Relaxed structures from a DFT study of Mg substituting for Si at the (131) twin boundary in C54 TiSi2

They can include metastable forms and reference structures, such as a clean host or a free molecule. Learned potentials proposed many of the starting structures, and made any amorphous part.

A periodic cell (MgSi95Ti48), relaxed in r2SCAN with the first 24 atoms held:
144
Lattice="6.2638 7.4844 0 -3.5063 7.4844 0 0 0 27.4326" pbc="T T T"
Ti 1.402 2.964 0.413
Si 0.336 5.353 0.404
Si -0.906 8.06 0.448
Si 3.979 8.061 0.448
Ti 2.78 10.448 0.413
Si 1.715 12.837 0.404
Si 0.205 0.773 0.925
Si 1.583 8.257 0.925
Ti -2.142 5.871 0.962
Ti 2.743 5.87 0.962
Si -1.057 3.393 1.124
Si 0.322 10.877 1.124
Si 1.327 4.375 25.55
Ti 0.109 6.912 25.626
Ti 4.994 6.912 25.626
Si 2.706 11.86 25.55
Si -0.995 9.371 25.68
Si 3.89 9.371 25.68
Si -2.344 6.435 25.895
Si 2.541 6.435 25.895
Si 0.037 1.687 26.008
Si 1.417 9.171 26.008
Ti -1.098 4.062 26.09
Ti 0.281 11.545 26.09
Ti 0.254 6.973 2.619
Ti 5.14 6.973 2.62
Si 1.454 4.502 2.727
Si -0.92 9.431 2.664
Si 3.965 9.432 2.664
Si 2.834 11.987 2.729
Ti 0.154 2.377 3.223
Si -0.992 4.834 3.221
Si 3.892 4.834 3.219
Ti 1.533 9.862 3.221
Si -2.192 7.368 3.284
Si 2.692 7.368 3.282
Ti 2.611 3.52 4.974
Si 1.436 5.996 4.952
Si 0.282 8.525 4.997
Si 5.169 8.524 5
Ti 3.992 11.008 4.982
Si 2.817 13.484 4.957
Ti -1.005 6.391 5.526
Ti 3.878 6.39 5.516
Si -2.163 8.862 5.495
Si 2.724 8.861 5.484
Si 1.549 11.395 5.547
Si 0.172 3.909 5.556
Si -1.093 2.512 7.205
Ti 1.457 7.519 7.233
Si 0.281 9.991 7.192
Si 2.624 5.043 7.271
Si -2.259 5.053 7.286
Ti -3.425 7.524 7.25
Ti 1.347 2.905 7.808
Si 0.184 5.394 7.79
Si 3.894 7.914 7.83
Ti 2.725 10.398 7.79
Si 1.556 12.881 7.774
Si -0.982 7.914 7.853
Si 0.075 1.565 9.545
Ti -1.083 4.047 9.511
Si -2.25 6.522 9.52
Si 2.62 6.507 9.478
Si 1.448 9.042 9.516
Ti 0.284 11.532 9.497
Si 3.905 9.418 10.026
Si 1.354 4.429 10.126
Ti 5.068 6.909 10.12
Si -0.993 9.403 10.053
Si 2.736 11.907 10.1
Ti 0.188 6.908 10.161
Ti 2.658 8.069 11.72
Si 0.065 3.078 11.822
Si 3.794 5.504 11.789
Si 1.456 10.561 11.761
Si -1.105 5.583 11.949
Ti -2.199 8.059 11.864
Si 0.262 8.546 12.243
Si 5.109 8.495 12.228
Si 2.729 13.298 12.323
Ti 2.495 3.428 12.389
Si 1.385 5.853 12.37
Ti 3.862 10.904 12.372
Si 1.021 2.09 14.097
Ti -0.032 4.491 14.133
Mg 3.467 6.798 14.062
Si -1.327 6.911 14.141
Si 2.407 9.466 14.084
Ti 1.406 11.867 14.105
Ti -0.044 9.091 14.738
Ti 4.905 9.101 14.712
Si 2.495 14.127 14.712
Si 0.968 6.703 14.803
Si 2.443 4.068 14.857
Si 3.81 11.523 14.859
Si -1.223 5.524 16.388
Si 3.688 5.506 16.433
Ti -2.417 7.983 16.36
Ti 2.439 7.997 16.432
Si -0.083 2.977 16.469
Si 1.295 10.448 16.464
Ti 1.219 5.109 16.96
Si 4.908 7.588 16.971
Si -1.149 10.125 16.973
Si 3.741 10.124 16.968
Ti 2.603 12.567 16.975
Si 0.011 7.602 17.07
Si -0.064 1.477 18.686
Ti -1.236 3.959 18.722
Si -2.415 6.439 18.744
Si 2.479 6.442 18.745
Si 1.313 8.979 18.709
Ti 0.143 11.451 18.719
Si 0.037 6.105 19.247
Si 4.926 6.108 19.243
Si 1.206 3.574 19.301
Ti -1.129 8.576 19.285
Ti 3.762 8.581 19.265
Si 2.584 11.062 19.302
Si 2.488 4.979 20.944
Si 3.866 12.467 20.942
Ti 1.31 7.453 20.996
Ti 6.197 7.453 20.993
Si 0.147 9.926 21.031
Si 5.031 9.926 21.021
Si 1.214 2.1 21.532
Si 2.596 9.583 21.53
Ti 0.048 4.583 21.561
Si -1.129 7.061 21.596
Si 3.757 7.06 21.591
Ti 1.428 12.067 21.561
Ti 2.496 3.455 23.252
Si 1.343 5.941 23.284
Si 0.148 8.459 23.255
Si 5.033 8.458 23.253
Ti 3.875 10.939 23.25
Si 2.722 13.426 23.283
Si 0.05 3.068 23.842
Si -1.088 5.584 23.781
Si 3.797 5.587 23.778
Si 1.429 10.554 23.842
Ti -2.288 8.082 23.873
Ti 2.597 8.082 23.872

A periodic cell (MgSi95Ti48), relaxed in r2SCAN with the first 24 atoms held:
144
Lattice="6.2638 7.4844 0 -3.5063 7.4844 0 0 0 27.4326" pbc="T T T"
Ti 1.402 2.964 0.413
Si 0.336 5.353 0.404
Si -0.906 8.06 0.448
Si 3.979 8.061 0.448
Ti 2.78 10.448 0.413
Si 1.715 12.837 0.404
Si 0.205 0.773 0.925
Si 1.583 8.257 0.925
Ti -2.142 5.871 0.962
Ti 2.743 5.87 0.962
Si -1.057 3.393 1.124
Si 0.322 10.877 1.124
Si 1.327 4.375 25.55
Ti 0.109 6.912 25.626
Ti 4.994 6.912 25.626
Si 2.706 11.86 25.55
Si -0.995 9.371 25.68
Si 3.89 9.371 25.68
Si -2.344 6.435 25.895
Si 2.541 6.435 25.895
Si 0.037 1.687 26.008
Si 1.417 9.171 26.008
Ti -1.098 4.062 26.09
Ti 0.281 11.545 26.09
Ti 0.266 6.974 2.62
Ti 5.15 6.975 2.62
Si 1.466 4.504 2.73
Si -0.908 9.434 2.667
Si 3.975 9.433 2.666
Si 2.844 11.988 2.728
Ti 0.166 2.379 3.215
Si -0.979 4.836 3.216
Si 3.906 4.837 3.216
Ti 1.545 9.865 3.218
Si -2.181 7.372 3.279
Si 2.704 7.371 3.28
Ti 2.635 3.53 4.977
Si 1.459 6.003 4.954
Si 0.305 8.531 4.997
Si 5.19 8.531 4.996
Ti 4.013 11.014 4.98
Si 2.838 13.491 4.954
Si 0.194 3.916 5.547
Ti -0.983 6.398 5.512
Ti 3.902 6.4 5.514
Si -2.139 8.871 5.481
Si 2.748 8.869 5.486
Si 1.572 11.401 5.544
Si -1.058 2.512 7.198
Ti -3.394 7.534 7.236
Ti 1.492 7.532 7.243
Si 0.319 10 7.193
Si -2.226 5.062 7.273
Si 2.661 5.062 7.274
Ti 1.387 2.923 7.794
Si 0.22 5.408 7.765
Si -0.954 7.923 7.832
Si 3.929 7.91 7.843
Ti 2.764 10.406 7.788
Si 1.592 12.895 7.772
Si 0.134 1.581 9.527
Ti -1.035 4.073 9.495
Si -2.223 6.539 9.496
Si 1.507 9.051 9.514
Ti 0.338 11.535 9.487
Si 2.668 6.538 9.582
Si -0.927 9.409 10.03
Si 3.969 9.437 10.006
Si 1.416 4.432 10.071
Ti 0.195 6.932 10.088
Ti 5.128 6.937 10.138
Si 2.784 11.932 10.091
Si 1.513 10.595 11.739
Si 0.132 3.229 11.802
Ti -2.082 8.066 11.839
Ti 2.866 8.147 11.81
Si 3.873 5.543 11.858
Si -1.119 5.564 11.934
Si 0.414 8.513 12.241
Si 5.289 8.6 12.233
Si 2.764 13.312 12.332
Ti 2.591 3.311 12.366
Mg 1.422 5.875 12.431
Ti 3.899 10.886 12.372
Si 2.318 9.49 14.048
Si 0.945 2.033 14.066
Si -1.275 6.858 14.138
Si 3.484 6.921 14.117
Ti 1.304 11.957 14.108
Ti -0.133 4.434 14.198
Ti -0.092 9.059 14.735
Ti 4.794 9.065 14.732
Si 2.438 14.161 14.688
Si 2.333 4.079 14.809
Si 1.064 6.608 14.891
Si 3.719 11.497 14.865
Si -1.273 5.501 16.388
Si 3.598 5.514 16.358
Ti -2.451 7.962 16.357
Ti 2.439 7.985 16.411
Si -0.143 2.942 16.475
Si 1.234 10.444 16.454
Ti 1.16 5.064 17.015
Si 4.884 7.571 17.038
Si -1.196 10.108 16.962
Si 3.69 10.117 16.98
Ti 2.532 12.577 16.957
Si -0.009 7.574 17.065
Si -0.097 1.472 18.697
Ti -1.272 3.947 18.724
Si -2.45 6.428 18.738
Si 1.279 8.97 18.705
Ti 0.101 11.435 18.715
Si 2.439 6.429 18.75
Si 4.888 6.096 19.239
Si 1.17 3.561 19.313
Si -0.001 6.096 19.255
Ti -1.16 8.569 19.283
Ti 3.726 8.571 19.277
Si 2.545 11.056 19.304
Si 2.463 4.975 20.943
Si 3.843 12.461 20.94
Ti 1.289 7.448 20.996
Ti 6.174 7.442 20.993
Si 0.124 9.921 21.026
Si 5.01 9.915 21.025
Si 1.195 2.09 21.537
Si 2.574 9.581 21.532
Ti 0.025 4.573 21.568
Si -1.151 7.053 21.6
Si 3.734 7.055 21.597
Ti 1.405 12.063 21.564
Ti 2.484 3.451 23.252
Si 1.332 5.938 23.282
Si 0.136 8.455 23.254
Si 5.021 8.455 23.253
Ti 3.863 10.937 23.25
Si 2.709 13.423 23.283
Si 0.039 3.066 23.846
Si -1.098 5.583 23.782
Si 3.787 5.584 23.781
Si 1.419 10.551 23.845
Ti -2.299 8.08 23.875
Ti 2.586 8.08 23.875

A periodic cell (MgSi95Ti48), relaxed in r2SCAN with the first 24 atoms held:
144
Lattice="6.2638 7.4844 0 -3.5063 7.4844 0 0 0 27.4326" pbc="T T T"
Ti 1.402 2.964 0.413
Si 0.336 5.353 0.404
Si -0.906 8.06 0.448
Si 3.979 8.061 0.448
Ti 2.78 10.448 0.413
Si 1.715 12.837 0.404
Si 0.205 0.773 0.925
Si 1.583 8.257 0.925
Ti -2.142 5.871 0.962
Ti 2.743 5.87 0.962
Si -1.057 3.393 1.124
Si 0.322 10.877 1.124
Si 1.327 4.375 25.55
Ti 0.109 6.912 25.626
Ti 4.994 6.912 25.626
Si 2.706 11.86 25.55
Si -0.995 9.371 25.68
Si 3.89 9.371 25.68
Si -2.344 6.435 25.895
Si 2.541 6.435 25.895
Si 0.037 1.687 26.008
Si 1.417 9.171 26.008
Ti -1.098 4.062 26.09
Ti 0.281 11.545 26.09
Ti 0.24 6.962 2.617
Ti 5.126 6.963 2.618
Si 1.442 4.49 2.725
Si -0.933 9.421 2.66
Si 3.952 9.421 2.661
Si 2.822 11.974 2.725
Ti 0.139 2.363 3.231
Si -1.009 4.82 3.231
Si 3.877 4.819 3.228
Ti 1.517 9.847 3.229
Si -2.208 7.355 3.294
Si 2.676 7.354 3.291
Ti 2.581 3.495 4.978
Si 1.404 5.97 4.957
Si 0.251 8.5 5
Si 5.139 8.499 5.004
Ti 3.963 10.98 4.983
Si 2.785 13.456 4.959
Ti -1.039 6.362 5.536
Ti 3.845 6.36 5.527
Si -2.196 8.834 5.506
Si 2.69 8.829 5.495
Si 0.141 3.879 5.567
Si 1.518 11.361 5.558
Si -1.14 2.469 7.207
Si 0.231 9.953 7.2
Si -2.307 5.005 7.286
Si 2.576 5.009 7.279
Ti -3.47 7.483 7.257
Ti 1.411 7.484 7.25
Ti 1.296 2.869 7.837
Si 0.13 5.353 7.801
Ti 2.674 10.346 7.808
Si 1.509 12.831 7.782
Si -1.032 7.876 7.866
Si 3.85 7.871 7.851
Ti -1.142 3.987 9.524
Si -2.307 6.474 9.524
Si 2.564 6.462 9.507
Si 1.383 8.99 9.54
Ti 0.226 11.472 9.502
Si 0.008 1.506 9.564
Si 3.824 9.348 10.04
Si 1.297 4.373 10.133
Ti 5.002 6.85 10.113
Si -1.068 9.344 10.076
Si 2.672 11.856 10.091
Ti 0.125 6.854 10.15
Ti 2.595 8.025 11.848
Si 1.39 10.546 11.796
Si 0.016 3.028 11.879
Si 3.709 5.578 11.923
Ti -2.276 8.007 11.926
Si -1.159 5.56 11.966
Si 5.045 8.43 12.205
Si 0.177 8.498 12.216
Si 2.661 13.213 12.183
Si 1.306 5.77 12.279
Ti 2.448 3.396 12.403
Ti 3.818 10.877 12.361
Ti -0.033 4.511 14.137
Si -1.078 6.937 14.137
Si 3.628 6.938 14.114
Si 2.389 9.582 14.092
Ti 1.271 11.935 14.072
Si 1.038 2.096 14.186
Mg 2.649 14.23 14.566
Si 1.237 6.705 14.658
Ti 0.031 9.132 14.73
Ti 4.852 9.212 14.651
Si 3.738 11.625 14.833
Si 2.402 4.118 14.854
Si -1.22 5.608 16.327
Si 3.727 5.577 16.342
Ti 2.536 8.03 16.36
Ti -2.28 8.085 16.426
Si -0.052 3.018 16.47
Si 1.325 10.497 16.466
Si 5.021 7.633 16.941
Si 3.783 10.173 16.941
Ti 1.245 5.149 16.959
Si 0.121 7.632 17.031
Si -1.095 10.197 16.989
Ti 2.631 12.598 17.007
Si -0.02 1.523 18.681
Ti -1.203 4.006 18.711
Si -2.367 6.486 18.744
Si 2.519 6.481 18.733
Si 1.364 9.008 18.702
Ti 0.192 11.498 18.721
Si 0.078 6.145 19.229
Si 4.966 6.155 19.225
Si 1.244 3.616 19.297
Ti -1.083 8.621 19.259
Ti 3.806 8.616 19.252
Si 2.629 11.09 19.3
Si 2.517 5.014 20.937
Si 3.896 12.494 20.941
Ti 1.341 7.479 20.994
Ti 6.224 7.483 20.993
Si 0.179 9.954 21.024
Si 5.059 9.954 21.021
Si 1.242 2.127 21.517
Si 2.623 9.607 21.523
Ti 0.077 4.609 21.553
Si -1.101 7.087 21.584
Si 3.784 7.087 21.583
Ti 1.457 12.095 21.551
Ti 3.889 10.955 23.249
Ti 2.51 3.47 23.25
Si 1.358 5.958 23.282
Si 0.163 8.475 23.25
Si 5.047 8.475 23.251
Si 2.738 13.441 23.283
Si 0.063 3.081 23.837
Si -1.075 5.597 23.774
Si 3.81 5.598 23.773
Si 1.443 10.565 23.837
Ti -2.274 8.094 23.868
Ti 2.611 8.093 23.869

A periodic cell (MgSi95Ti48), relaxed in r2SCAN with the first 24 atoms held:
144
Lattice="6.2638 7.4844 0 -3.5063 7.4844 0 0 0 27.4326" pbc="T T T"
Ti 1.402 2.964 0.413
Si 0.336 5.353 0.404
Si -0.906 8.06 0.448
Si 3.979 8.061 0.448
Ti 2.78 10.448 0.413
Si 1.715 12.837 0.404
Si 0.205 0.773 0.925
Si 1.583 8.257 0.925
Ti -2.142 5.871 0.962
Ti 2.743 5.87 0.962
Si -1.057 3.393 1.124
Si 0.322 10.877 1.124
Si 1.327 4.375 25.55
Ti 0.109 6.912 25.626
Ti 4.994 6.912 25.626
Si 2.706 11.86 25.55
Si -0.995 9.371 25.68
Si 3.89 9.371 25.68
Si -2.344 6.435 25.895
Si 2.541 6.435 25.895
Si 0.037 1.687 26.008
Si 1.417 9.171 26.008
Ti -1.098 4.062 26.09
Ti 0.281 11.545 26.09
Ti 0.251 6.973 2.622
Ti 5.136 6.972 2.62
Si 1.453 4.5 2.73
Si -0.923 9.431 2.665
Si 3.962 9.43 2.665
Si 2.83 11.985 2.728
Ti 0.149 2.376 3.227
Si -0.996 4.832 3.223
Si 3.889 4.832 3.227
Ti 1.528 9.86 3.227
Si -2.197 7.366 3.288
Si 2.689 7.367 3.29
Ti 2.605 3.52 4.986
Si 1.429 5.995 4.961
Si 0.275 8.521 5.005
Si 5.159 8.521 5.003
Ti 3.983 11 4.978
Si 2.805 13.476 4.955
Ti -1.016 6.384 5.522
Ti 3.869 6.387 5.531
Si -2.169 8.857 5.493
Si 2.713 8.858 5.501
Si 0.162 3.905 5.558
Si 1.543 11.388 5.563
Si -1.111 2.501 7.201
Ti -3.437 7.509 7.244
Si 0.272 9.991 7.21
Si -2.277 5.036 7.274
Si 2.609 5.051 7.294
Ti 1.446 7.517 7.255
Ti 1.331 2.908 7.806
Si 0.16 5.388 7.787
Si -1.002 7.906 7.837
Ti 2.713 10.384 7.824
Si 1.546 12.871 7.791
Si 3.89 7.91 7.857
Si 0.046 1.551 9.532
Ti -1.102 4.021 9.518
Si -2.267 6.489 9.482
Si 2.616 6.531 9.523
Ti 0.275 11.529 9.522
Si 1.435 9.035 9.558
Si -1.011 9.405 10.016
Si 1.338 4.435 10.108
Ti 5.067 6.904 10.149
Si 3.871 9.379 10.064
Si 2.728 11.9 10.115
Ti 0.156 6.909 10.158
Ti -2.218 7.993 11.727
Si 0.096 3.083 11.806
Si 1.455 10.603 11.833
Si 3.774 5.611 11.947
Ti 2.656 8.077 11.914
Si -1.113 5.594 11.961
Si 0.191 8.574 12.207
Ti 2.522 3.463 12.329
Si 1.359 5.808 12.298
Si 5.141 8.502 12.256
Si 2.739 13.288 12.298
Ti 3.883 10.904 12.394
Mg 1.001 1.928 14.085
Ti -0.046 4.558 14.123
Si 2.399 9.627 14.122
Ti 1.365 12.036 14.127
Si 3.62 6.892 14.159
Si -1.22 6.951 14.174
Si 1.162 6.7 14.661
Ti 0.098 9.107 14.722
Ti 4.743 9.09 14.733
Si 2.525 14.262 14.65
Si 2.43 4.062 14.818
Si 3.795 11.577 14.858
Ti 2.486 8.006 16.343
Si -0.08 2.957 16.391
Si -1.205 5.53 16.376
Si 3.661 5.518 16.365
Ti -2.392 7.931 16.448
Si 1.299 10.501 16.466
Si -1.145 10.116 16.903
Ti 1.22 5.098 16.955
Si 0.073 7.586 17.042
Si 4.918 7.597 17.043
Si 3.744 10.146 16.96
Ti 2.601 12.621 16.963
Si -0.061 1.499 18.683
Ti -1.226 3.967 18.713
Si 2.477 6.451 18.729
Si 1.328 8.988 18.69
Ti 0.141 11.45 18.708
Si -2.402 6.439 18.756
Si 0.045 6.109 19.234
Si 4.921 6.114 19.237
Si 1.21 3.581 19.289
Ti -1.117 8.588 19.251
Ti 3.765 8.59 19.273
Si 2.591 11.08 19.297
Si 2.492 4.984 20.933
Si 3.871 12.468 20.949
Ti 1.317 7.458 20.99
Ti 6.199 7.455 20.994
Si 0.152 9.929 21.015
Si 5.04 9.931 21.021
Si 1.222 2.103 21.519
Si 2.599 9.589 21.526
Ti 0.054 4.587 21.556
Si -1.124 7.066 21.587
Si 3.759 7.062 21.59
Ti 1.431 12.071 21.558
Ti 2.498 3.456 23.246
Si 0.151 8.46 23.25
Si 5.035 8.461 23.25
Si 1.347 5.945 23.279
Ti 3.877 10.941 23.251
Si 2.725 13.428 23.284
Si 0.053 3.071 23.84
Si -1.085 5.588 23.776
Si 3.799 5.587 23.778
Si 1.43 10.555 23.84
Ti -2.286 8.085 23.869
Ti 2.599 8.084 23.87

A periodic cell (MgSi95Ti48), relaxed in r2SCAN with the first 24 atoms held:
144
Lattice="6.2638 7.4844 0 -3.5063 7.4844 0 0 0 27.4326" pbc="T T T"
Ti 1.402 2.964 0.413
Si 0.336 5.353 0.404
Si -0.906 8.06 0.448
Si 3.979 8.061 0.448
Ti 2.78 10.448 0.413
Si 1.715 12.837 0.404
Si 0.205 0.773 0.925
Si 1.583 8.257 0.925
Ti -2.142 5.871 0.962
Ti 2.743 5.87 0.962
Si -1.057 3.393 1.124
Si 0.322 10.877 1.124
Si 1.327 4.375 25.55
Ti 0.109 6.912 25.626
Ti 4.994 6.912 25.626
Si 2.706 11.86 25.55
Si -0.995 9.371 25.68
Si 3.89 9.371 25.68
Si -2.344 6.435 25.895
Si 2.541 6.435 25.895
Si 0.037 1.687 26.008
Si 1.417 9.171 26.008
Ti -1.098 4.062 26.09
Ti 0.281 11.545 26.09
Ti 0.244 6.967 2.622
Ti 5.128 6.967 2.62
Si 1.447 4.494 2.73
Si -0.929 9.425 2.665
Si 3.954 9.424 2.663
Si 2.825 11.978 2.726
Ti 0.141 2.366 3.228
Si -1.005 4.823 3.227
Si 3.881 4.824 3.232
Ti 1.52 9.851 3.232
Si -2.205 7.359 3.293
Si 2.68 7.359 3.296
Ti 2.591 3.503 4.986
Si 1.412 5.982 4.964
Si 0.259 8.511 5.013
Si 5.141 8.511 5.004
Ti 3.966 10.986 4.979
Si 2.788 13.46 4.96
Ti -1.035 6.37 5.53
Ti 3.854 6.371 5.536
Si -2.189 8.843 5.502
Si 2.695 8.842 5.512
Si 0.146 3.885 5.553
Si 1.526 11.369 5.572
Si -1.133 2.495 7.208
Ti -3.468 7.497 7.249
Si 0.247 9.962 7.216
Si -2.304 5.021 7.284
Si 2.588 5.017 7.29
Ti 1.422 7.498 7.273
Ti 1.314 2.878 7.83
Si 0.143 5.351 7.759
Si 1.518 12.851 7.805
Si -1.029 7.899 7.865
Si 3.865 7.897 7.864
Ti 2.677 10.363 7.851
Ti -1.119 4.039 9.52
Si -2.314 6.493 9.508
Si 2.607 6.483 9.504
Ti 0.252 11.478 9.535
Si 0.031 1.526 9.555
Si 1.403 9 9.671
Ti 0.141 6.806 10.035
Si 3.851 9.392 10.043
Si 1.323 4.39 10.118
Ti 5.027 6.881 10.149
Si -1.05 9.333 10.106
Si 2.695 11.885 10.137
Si 0.051 3.107 11.84
Ti -2.364 8.039 11.902
Ti 2.737 8.051 11.891
Si 1.433 10.557 11.873
Si 3.768 5.591 11.96
Si -1.131 5.657 11.957
Si 1.347 5.819 12.249
Si 5.076 8.544 12.154
Mg 0.184 8.307 12.274
Si 2.707 13.268 12.287
Ti 2.462 3.474 12.39
Ti 3.87 10.937 12.377
Si 1.101 2.118 14.116
Ti -0.01 4.539 14.122
Si 2.417 9.588 14.079
Ti 1.365 12.013 14.143
Si 3.683 6.932 14.172
Si -1.218 6.954 14.194
Si 1.199 6.791 14.568
Si 2.572 14.237 14.608
Ti 4.929 9.125 14.656
Ti 0.036 9.159 14.78
Si 3.823 11.585 14.838
Si 2.437 4.127 14.854
Si -0.05 3.014 16.438
Si -1.181 5.555 16.368
Si 3.701 5.561 16.392
Ti -2.357 8.024 16.355
Ti 2.524 8.018 16.358
Si 1.336 10.5 16.482
Si 3.785 10.157 16.942
Ti 2.634 12.625 16.945
Ti 1.248 5.141 16.956
Si 0.09 7.617 17.026
Si 4.975 7.63 17.007
Si -1.11 10.17 16.97
Si -0.025 1.515 18.682
Ti -1.205 3.985 18.709
Si -2.376 6.47 18.727
Si 2.506 6.471 18.736
Si 1.348 8.996 18.696
Ti 0.173 11.477 18.725
Si 0.068 6.13 19.23
Si 4.955 6.137 19.223
Si 1.235 3.601 19.295
Ti -1.091 8.605 19.263
Ti 3.796 8.608 19.25
Si 2.618 11.089 19.284
Si 2.51 5.004 20.938
Si 3.891 12.486 20.932
Ti 1.332 7.471 20.992
Ti 6.218 7.472 20.986
Si 0.173 9.945 21.021
Si 5.056 9.946 21.015
Si 1.238 2.116 21.519
Si 2.618 9.6 21.517
Ti 1.451 12.088 21.548
Ti 0.071 4.602 21.552
Si -1.108 7.078 21.585
Si 3.778 7.081 21.582
Ti 2.507 3.465 23.248
Si 5.045 8.47 23.249
Ti 3.886 10.95 23.246
Si 1.355 5.954 23.281
Si 0.16 8.468 23.251
Si 2.734 13.438 23.278
Si 0.061 3.077 23.837
Si -1.077 5.594 23.774
Si 3.808 5.594 23.773
Si 1.44 10.561 23.836
Ti -2.277 8.09 23.868
Ti 2.609 8.091 23.867

A periodic cell (MgSi95Ti48), relaxed in r2SCAN with the first 24 atoms held:
144
Lattice="6.2638 7.4844 0 -3.5063 7.4844 0 0 0 27.4326" pbc="T T T"
Ti 1.402 2.964 0.413
Si 0.336 5.353 0.404
Si -0.906 8.06 0.448
Si 3.979 8.061 0.448
Ti 2.78 10.448 0.413
Si 1.715 12.837 0.404
Si 0.205 0.773 0.925
Si 1.583 8.257 0.925
Ti -2.142 5.871 0.962
Ti 2.743 5.87 0.962
Si -1.057 3.393 1.124
Si 0.322 10.877 1.124
Si 1.327 4.375 25.55
Ti 0.109 6.912 25.626
Ti 4.994 6.912 25.626
Si 2.706 11.86 25.55
Si -0.995 9.371 25.68
Si 3.89 9.371 25.68
Si -2.344 6.435 25.895
Si 2.541 6.435 25.895
Si 0.037 1.687 26.008
Si 1.417 9.171 26.008
Ti -1.098 4.062 26.09
Ti 0.281 11.545 26.09
Ti 0.245 6.967 2.62
Ti 5.129 6.967 2.62
Si 1.446 4.495 2.728
Si -0.929 9.425 2.663
Si 3.956 9.425 2.663
Si 2.825 11.98 2.727
Ti 0.143 2.368 3.229
Si -1.004 4.825 3.227
Si 3.881 4.825 3.228
Ti 1.522 9.853 3.23
Si -2.204 7.36 3.292
Si 2.682 7.361 3.292
Ti 2.592 3.506 4.984
Si 1.415 5.982 4.96
Si 0.261 8.51 5.005
Si 5.145 8.511 5.004
Ti 3.97 10.991 4.982
Si 2.792 13.466 4.96
Ti -1.031 6.372 5.529
Ti 3.855 6.373 5.534
Si -2.187 8.843 5.498
Si 2.698 8.845 5.502
Si 0.149 3.89 5.56
Si 1.529 11.375 5.564
Si -1.131 2.486 7.204
Si 0.25 9.969 7.203
Si -2.295 5.024 7.286
Si 2.59 5.024 7.289
Ti -3.459 7.5 7.257
Ti 1.427 7.498 7.257
Ti 1.31 2.883 7.82
Si 0.143 5.367 7.787
Ti 2.688 10.367 7.829
Si 1.524 12.852 7.794
Si -1.019 7.89 7.853
Si 3.867 7.893 7.862
Si 0.017 1.528 9.547
Ti -1.129 4.013 9.518
Si -2.292 6.493 9.517
Si 2.596 6.492 9.521
Ti 0.252 11.495 9.518
Si 1.398 9.006 9.556
Si -1.06 9.368 10.035
Si 1.317 4.398 10.114
Ti 0.145 6.859 10.122
Ti 5.034 6.875 10.131
Si 3.833 9.368 10.058
Si 2.695 11.882 10.113
Si 0.04 3.084 11.831
Si 1.426 10.577 11.838
Si -1.132 5.58 11.946
Ti -2.246 8.045 11.898
Ti 2.632 8.051 11.918
Si 3.749 5.6 11.951
Si 0.195 8.504 12.103
Si 5.087 8.506 12.18
Si 1.336 5.783 12.281
Si 2.724 13.279 12.268
Ti 2.465 3.421 12.355
Ti 3.85 10.897 12.386
Si 1.042 2.118 14.112
Ti -0.015 4.504 14.125
Si -1.224 6.873 14.15
Si 2.418 9.6 14.134
Ti 1.371 12.032 14.059
Si 3.682 6.896 14.155
Si 1.179 6.704 14.609
Ti -0.024 9.054 14.552
Si 2.568 14.202 14.618
Ti 4.915 9.096 14.671
Si 2.49 4.041 14.86
Si 3.785 11.569 14.872
Ti 2.58 7.92 16.332
Ti -2.37 7.982 16.34
Si -0.054 3.003 16.437
Si -1.155 5.55 16.388
Si 3.75 5.498 16.385
Mg 1.318 10.463 16.428
Ti 1.261 5.139 16.937
Si 4.995 7.606 17.017
Si 0.111 7.697 16.957
Si -1.183 10.13 16.968
Si 3.846 10.114 16.973
Ti 2.699 12.678 16.971
Si -0.024 1.505 18.691
Ti -1.197 3.992 18.719
Si -2.355 6.484 18.744
Si 2.515 6.465 18.724
Si 1.362 8.964 18.713
Ti 0.137 11.481 18.764
Si 0.079 6.138 19.226
Si 4.963 6.131 19.231
Si 2.603 11.083 19.201
Si 1.222 3.603 19.293
Ti -1.08 8.616 19.255
Ti 3.803 8.6 19.259
Si 2.505 5.004 20.948
Si 3.883 12.473 20.926
Ti 1.335 7.468 20.995
Ti 6.219 7.471 20.995
Si 0.177 9.941 21.026
Si 5.056 9.944 21.017
Si 1.239 2.115 21.522
Si 2.62 9.598 21.517
Ti 1.448 12.086 21.542
Ti 0.067 4.603 21.552
Si -1.108 7.074 21.582
Si 3.778 7.079 21.585
Ti 2.506 3.464 23.249
Si 0.158 8.469 23.249
Ti 3.885 10.949 23.246
Si 1.352 5.95 23.288
Si 5.043 8.468 23.252
Si 2.732 13.435 23.277
Si 0.059 3.077 23.836
Si -1.082 5.594 23.775
Si 3.805 5.593 23.773
Si 1.439 10.561 23.836
Ti -2.279 8.089 23.867
Ti 2.607 8.09 23.868
